Simulation summary

Q: What does r²SCAN+U give for KV(SO4)2 (space group R-3) (300 K)?
A: The lattice thermal conductivity (a) is 3.1 W/(m K), the lattice thermal conductivity (b) is 3.1 W/(m K) and the lattice thermal conductivity (c) is 0.93 W/(m K).

Task: estimate the r²SCAN+U result for MgMnTeO6 (space group P312) (300 K).
Answer: frequency below which heat is carried (50%) 99 cm-1 and frequency below which heat is carried (90%) 190 cm-1

Q: What does r²SCAN and r²SCAN+rVV10 give for HfS2 (space group R-3m)?
A: The electronic permittivity is 7.24, the ionic permittivity is 18.0, the refractive index is 2.69, the birefringence is 0.834, the reflectance below the gap is 0.210 and the electronic polarisability is 11.1 Å³ per formula unit.
As measured, HfS2 (CdI2 type, P-3m1) has an electronic permittivity of 5.3 (in the basal plane, 298 K, infrared reflectance). As measured, HfS2 (P-3m1) has a refractive index of 2.49.

Q: What does r²SCAN+U+rVV10 give for NiGa2Cl8 (space group C2/c) (300 K)?
A: The median speed (heat carriers along the worst direction) is 0.98 km/s and the median lifetime (heat carriers along the worst direction) is 6.9 ps.

Q: What does r²SCAN give for BaVN2 (space group Cmce)?
A: The static dielectric constant is 24.5.

Task: estimate the r²SCAN+rVV10 result for Mg3BiSb (space group P21/m).
Answer: rms displacement along one axis at 298 K (Mg) 0.137 Å, rms displacement along one axis at 298 K (Bi) 0.136 Å and rms displacement along one axis at 298 K (Sb) 0.116 Å

Task: estimate the r²SCAN result for rock-salt ZnO (space group Fm-3m).
Answer: band gap's slope at 300 K (by vibrations at a fixed lattice) -0.39 meV/K, band gap's zero point shift (by vibrations at a fixed lattice) -292 meV and band gap's shift at 300 K (by vibrations at a fixed lattice) -343 meV

Task: estimate the HSE06 + spin-orbit coupling result for Pt5AlP (space group P4/mmm).
Answer: undoped Seebeck coefficient with scattering by density of states (300 K) 5 μV/K, undoped Seebeck coefficient with scattering by density of states (600 K) 6 μV/K and undoped Seebeck coefficient with scattering by density of states (900 K) 8 μV/K